Calculated properties

BiNi2Te3 (P-3m1)
functional: r2SCAN+rVV10
volume per atom: 23.1 Å³/atom